Calculations on GeLaPtSi (P21/m) with DFT-HSE06 yield a near-Fermi-level density of states (DOS, window half-width ≈ 0.2 eV) of 0.294 states/eV per atom.
With rVV10, we obtain for an isolated sheet of S5Ti (Cmcm) (1 layer) a work function of 5.36 eV.
Calculations on Ge4SSe7Sn4 (P1) with optB88-vdW (remark: doubtful: it includes the strain energy of another functional's geometry) yield a mixing energy relative to SnGeS2 and SnGeSe2 in the P21/c structure of 2.548 meV atom⁻¹.
With DFT-r2SCAN, we obtain for a substitutional Cl impurity at the C site (site 3 of 3) in Al2C3TaTi4 (R3m) (1 in 12) a lattice parameter a of 3.089 angstrom, a lattice constant c of 48.66 angstrom, a mean dopant-site bond length (CN = 6) of 2.290 angstrom and an atomic volume change ΔΩ/Ω0 of 1.204 %.
Calculations on a neutral O vacancy (site 2 of 3) in SnGe3O8 (C2/m) (36-atom cell, from the pure elements) with DFT (LDA) (remark: doubtful: it includes the strain energy of another functional's geometry) yield an E_form of 4.36 eV.
With DFT-PBEsol, we obtain for the CoMnS3(010) surface (P21/m) (11.4 Å film) (remark: doubtful) an E_surf of 0.81 J m⁻².
Calculations on the (11-20) surface of NiCuAl2 (R3m) (6.8 Å film) with r2SCAN+rVV10 yield a near-Fermi-level density of states (DOS, window half-width ≈ 0.2 eV) of 0.647 states/eV per atom.
Calculations on the CrMo4W4(010) surface (Fmmm) (9.3 Å film) with DFT-PBEsol yield an E_surf of 3.52 J m⁻².
Calculations on a substitutional Zn impurity at the Ni site in NiRu2Sc3 (P4/mmm) (1 in 4) with DFT-PBEsol yield a near-Fermi-level density of states (DOS, window half-width ≈ 0.4 eV) of 0.503 states/eV per atom.
Calculations on AsGa4N2Sb (P-4m2) with DFT-PBEsol (remark: doubtful) yield a near-Fermi-level density of states (DOS, window half-width ≈ 0.4 eV) of 0.221 states/eV per atom.
Calculations on the (11-20) surface of Cr2GaC (R3m) (5.6 Å film) with DFT-PBEsol (remark: doubtful: differences from other cells or methods may come from unequal k-meshes, smearings or other settings) yield a maximum spin magnetic moment on a single atom of 1.867 Bohr magnetons.
With DFT-PBEsol, we obtain for the RuSn2(100) surface (I4/mcm) (12.7 Å film) an E_surf of 1.30 J m⁻².
Calculations on the CrV8(100) surface (I4/mmm) (4.4 Å film) with DFT (LDA) (remark: doubtful: it includes the strain energy of another functional's geometry) yield an E_surf of 2.89 J m⁻².
With optB88-vdW, we obtain for the neutral In vacancy in Ag2AlInPd2Zr2 (P-4m2) (32-atom cell) a near-Fermi-level density of states (DOS, window half-width ≈ 0.4 eV) of 0.513 states/eV per atom.
Calculations on BaCaSb2Zn (Cmc21) with DFT-r2SCAN yield a lattice parameter a of 4.657 angstrom, a cell length b of 18.35 angstrom and a lattice constant c of 7.414 angstrom.
With DFT-r2SCAN, we obtain for the (11-20) surface of LaRh2CoGa4 (R-3m) (6.2 Å film) a near-Fermi-level density of states (DOS, window half-width ≈ 0.2 eV) of 0.625 states/eV per atom.
Calculations on Sc5As3 (P63/mcm) with AM05 yield a near-Fermi-level density of states (DOS, window half-width ≈ 0.4 eV) of 0.757 states/eV per atom.
Calculations on the neutral Cd vacancy (site 2 of 4) in Cd7S8Zn (Imm2) (32-atom cell) with DFT-HSE06 (remark: doubtful: the moment doesn't fit the electron count, so bands are partly filled on this k-mesh) yield a computed largest Eg near the Fermi energy of 0.914 eV, a computed HOMO-LUMO energy gap ΔEHL of 0.000 eV, a net magnetic moment of the simulation cell (spin only) of 1.5 Bohr magnetons and a maximum spin magnetic moment on a single atom of 0.222 Bohr magnetons.
Calculations on InRuSc (I4mm) with DFT-r2SCAN (remark: doubtful: the gap is so narrow that the bands may be inverted) yield a conduction-band effective mass of 2.96 m_0.
Calculations on CGe6Si2Sn (Cm) with DFT-HSE06 yield a volume per atom of 20.8 Å^3/atom.
Calculations on neutral interstitial H in CGe2Si5 (Amm2) (32-atom cell) with DFT-r2SCAN yield a near-Fermi-level density of states (DOS, window half-width ≈ 0.4 eV) of 0.147 states/eV per atom.
Calculations on the IrNa2O4(001) surface (C2/m) (10.4 Å film) with DFT-r2SCAN yield a near-Fermi-level density of states (DOS, window half-width ≈ 0.2 eV) of 0.513 states/eV per atom, a spin polarization around the Fermi energy of 99.83 % and a maximum spin magnetic moment on a single atom of 0.503 Bohr magnetons.
Calculations on YScAg4 (P4/mmm) with r2SCAN+SOC yield a near-Fermi-level density of states (DOS, window half-width ≈ 0.4 eV) of 0.402 states/eV per atom.
Calculations on a substitutional N impurity at the O site in BaHfNbO6Sr (F-43m) (1 in 24) with DFT-PBEsol yield a ΔE_sub of 2.63 eV.
With DFT-r2SCAN, we obtain for Ti3Zn2Ga (Cmmm) a volume per atom of 15.3 Å^3/atom.
Calculations on the Ra2Si(110) surface (Fm-3m) (11.4 Å film) with DFT-HSE06 yield an E_vac − E_CBM of 2.29 eV.
With DFT-PBEsol, we obtain for the Ga2LaSc2(100) surface (I4/mmm) (4.4 Å film) a computed band gap Eg of 0.00 eV.
Calculations on GeO8SiSnZr (P1) with DFT-PBEsol yield a volume per atom of 20.3 Å^3/atom.
Calculations on a substitutional C impurity at the N site (next to 4 Sc and 2 Y) in N3Sc2Y (Pmmn) (8.33% C) with DFT (LDA) (remark: doubtful) yield a net magnetic moment of the simulation cell (spin only) of 0.000 Bohr magnetons and a maximum spin magnetic moment on a single atom of 0.000 Bohr magnetons.
With PET-OMat-S (machine-learned potential), we obtain for the Au8Sn(001) surface (I4/mmm) (6.1 Å film) an E_surf of 0.72 J m⁻².
Calculations on Hg2Mg3Se3Te2 (Cm) with DFT-PBEsol yield a median energy of optical excitations of 4.158 eV.
With r2SCAN+SOC, we obtain for the C4NbTa4(001) surface (I4/m) (4.4 Å film) a work function of 3.46 eV.